Calculated properties

1. Pt₃Ba (R3̄m), under uniaxial strain of -4.5% in the [112̄0] direction: r2SCAN+SOC volume 24 Å³/atom